Calculated properties

## methylated amorphous SiO2 (a model of SiOCH), with 2.8 Si-CH3 and 1.4 OH per nm², reaction O-H* + HfCl4 → O-HfCl3* + HCl at a full inhibitor layer of acetic acid (bound by AcOH + OH* → C2H3O2* + H2O; 0.7 per nm²), 1.45 nm² cell, gas at 10 Pa
transition-state theory on HSE06-D3(BJ)//r2SCAN+rVV10 results
remark: not checked against measurements; one patch of a glass that a learned potential made; the slab may have a lower form; with estimated vibrations
Arrhenius activation energy at 250 °C, relative to the adsorbed state: 1.29 eV
log10[k(250 °C)/s⁻¹] for the adsorbed precursor state reacting: 0.7
log10(k_−1/s⁻¹) for the reverse step at 250 °C: 9.3
Arrhenius desorption energy E_des of the gaseous product, T = 250 °C: 0.18 eV
log10 k_des (k_des in s⁻¹) for the gaseous product at 250 °C: 12.2
decadic logarithm of the reaction probability per incident molecule at 250 °C: -5.4

## amorphous Ta2O5 with 4.7 OH per 100 Å² of surface, reaction [C2H3O2]H* + HfCl4 → [C2H3O2]HfCl3* + HCl at a full inhibitor layer of acetic acid (bound by AcOH + OH* → C2H3O2* + H2O; 3.9 per nm²), A = 1.27 nm², P = 10 Pa
transition-state theory on r2SCAN+rVV10 results
remark: not checked against measurements; an unconfirmed saddle; one patch of a glass that a learned potential made; the slab has a lower form; with estimated vibrations
Arrhenius activation energy at 250 °C, relative to the adsorbed state: 1.35 eV
log₁₀ of the Arrhenius prefactor for the surface reaction starting from the adsorbed state, in s⁻¹, at 250 °C: 13.1
log10[k(250 °C)/s⁻¹] for the adsorbed precursor state reacting: 0.1
log10(k_−1/s⁻¹) for the reverse step at 250 °C: 9.3
decadic logarithm of the reaction probability per incident molecule at 250 °C: -0.2